First-principles data

According to r²SCAN, the (001) surface of Mn2SiGe [P21] (9.2 Å film) has an electronic DOS in a window of about ±0.2 eV centered on the Fermi energy of 0.448 states/eV per atom, a spin polarization near the Fermi level of -20.38 % and a highest spin magnetic moment among all atomic sites of 3.329 μB.
According to GGA-PBE, Ti2AlN [P63/mmc] has an electronic DOS in a window of about ±0.2 eV centered on the Fermi energy of 0.477 states/eV per atom.
According to GGA-PBEsol, the (110) surface of PtAl [P4/mmm] (6.8 Å film) has an electronic DOS in a window of about ±0.2 eV centered on the Fermi energy of 0.417 states/eV per atom.
According to GGA-PBE, the InAu$_{2}$BiSb$_{2}$ (11-20) surface [R3m] (9.3 Å slab) has an electronic DOS in a window of about ±0.2 eV centered on the Fermi energy of 0.400 states/eV per atom.
At the DFT-LDA level, the TiNb$_{2}$Al$_{9}$ (100) surface [C2/m] (20.4 Å slab) shows an electronic DOS in a window of about ±0.2 eV centered on the Fermi energy of 0.440 states/eV per atom.
At the DFT-LDA level, a sheet of Ta3VSe8 [C2/m] (2 layers) shows an electronic DOS in a window of about ±0.2 eV centered on the Fermi energy of 0.408 states/eV per atom.
According to GGA-PBE, a (001) film of RuCoSi2 (about 9 Å thick, with Ni for the outermost Ru) has an electronic DOS in a window of about ±0.2 eV centered on the Fermi energy of 0.693 states/eV per atom.
According to GGA-PBEsol, the orthorhombic PdSi (010) surface (3.4 Å slab) has an electronic DOS in a window of about ±0.2 eV centered on the Fermi energy of 0.483 states/eV per atom.
At the GGA-PBE level, Fe$_{2}$As [P4/nmm] shows an electronic DOS in a window of about ±0.2 eV centered on the Fermi energy of 0.977 states/eV per atom, a spin polarization near the Fermi level of -74.40 % and a highest spin magnetic moment among all atomic sites of 2.182 μB. In experiments on it, the ordered moment is 1.28 μB (Cu2Sb type, for Fe, site M(I)).
According to r²SCAN, the rhombohedral Sb (0001) surface (11.0 Å slab) has an electronic DOS in a window of about ±0.2 eV centered on the Fermi energy of 0.074 states/eV per atom.
At the GGA-PBEsol level, the CaCO (100) surface [I4mm] (9.0 Å slab) shows an electronic DOS in a window of about ±0.2 eV centered on the Fermi energy of 0.543 states/eV per atom.
According to GGA-PBEsol, tetragonal BaFe2As2 [I4/mmm] has an electronic DOS in a window of about ±0.2 eV centered on the Fermi energy of 0.641 states/eV per atom.
At the r²SCAN level, the full-Heusler Ni$_{2}$MnSn (110) surface (8.4 Å slab) shows an electronic DOS in a window of about ±0.2 eV centered on the Fermi energy of 0.589 states/eV per atom, a spin polarization near the Fermi level of -23.06 % and a highest spin magnetic moment among all atomic sites of 4.068 μB.
According to GGA-PBEsol, In [Im-3m] has an electronic DOS in a window of about ±0.2 eV centered on the Fermi energy of 0.471 states/eV per atom and an average electron speed at the Fermi level of 14.85 10⁵ m/s.
According to GGA-PBE, an ultrathin sheet of Nb$_{4}$FeSe$_{8}$ [C2/m] (2-layer) (remark: doubtful) has an electronic DOS in a window of about ±0.2 eV centered on the Fermi energy of 0.445 states/eV per atom.
According to PBE+D3, an ultrathin sheet of Cu$_{3}$Bi$_{2}$ [P-3m1] (3-layer) (remark: doubtful) has an electronic DOS in a window of about ±0.2 eV centered on the Fermi energy of 0.412 states/eV per atom.